- SrNi3Ge2 in P63/mmc, r2SCAN structure: r²SCAN + spin-orbit coupling a-axis ρ₀λ figure of merit in the constant-mean-free-path approximation 9.16 ×10⁻¹⁶ Ω m², ρ₀λ product along c (constant mean free path approximation) 135 ×10⁻¹⁶ Ω m², ρλ (constant λ, from direction-averaged σ) 13.3 ×10⁻¹⁶ Ω m²
- interstitial H in amorphous In-Zn-O with an In/Zn atomic ratio of 1/2, 156-atom sample no. 1, Fermi level at the conduction band minimum, against ½H2: HISS (remark: a learned potential made the glass; not checked against measurements; includes a lasting rearrangement of the glass) formation energy of a hydroxyl with two nearby trapped electrons at the most stable site in charge state -1 0.37 eV